First-principles data

Q: What does AK13 give for Mg4ZnS5 [R3m, #160]?
A: The mean electron effective mass is 0.45 electron masses.

Q: What does LMBJ give for 1T-platinum disulfide [P-3m1, #164] (+3% biaxial strain in the (10-10) plane, other dimensions held)?
A: The mean electron effective mass is 0.43 electron masses.